First-principles data

Calculations on Cs$_3$AuIBr in P2$_1$/m with r2SCAN+rVV10 yield a mean atomic volume of 50.7 Å^3/atom. With r²SCAN, we obtain for NiRhAl$_2$ in P4/mmm a mean atomic volume of 12.5 Å^3/atom. With r²SCAN, we obtain for FeRh$_2$Ir$_8$ in C2/m a mean atomic volume of 13.9 Å^3/atom. With r²SCAN, we obtain for Ba$_2$Pd$_5$Au$_{12}$ in R$\bar{3}$m a mean atomic volume of 19.5 Å^3/atom.